Sn3Ge3Se5Te [P3m1, No. 156], neutral Ge-on-Sn antisite (Ge_Sn) (site 2 of 3), supercell size: 36 atoms, reference: pure elements
functional: BLYP
remark: doubtful: it includes the strain energy of another functional's geometry
defect formation energy: -0.08 eV

Hf2GeSb [P63/mmc], neutral Ge vacancy, 32-atom cell, from the pure elements
functional: DFT-r2SCAN
defect formation energy: 3.68 eV

NbWMo2Se8 [Cm, No. 8], neutral Se-on-Mo antisite (Se_Mo) (site 2 of 2), supercell size: 24 atoms, reference: pure elements
functional: DFT-HSE06
remark: doubtful: it includes the strain energy of another functional's geometry
defect formation energy: 5.46 eV

Ni3InSnS2 [R-3m, No. 166], neutral In vacancy defect (Vac_In), supercell size: 28 atoms, reference: pure elements
functional: DFT-PBEsol
remark: doubtful
defect formation energy: 1.55 eV